Q: What does DFT-HSE06 give for Zr2V2SiGe (I4mm)?
A: The density of states N(E) averaged over approximately E<sub>F</sub> ± 0.2 eV is 0.357 states/eV per atom.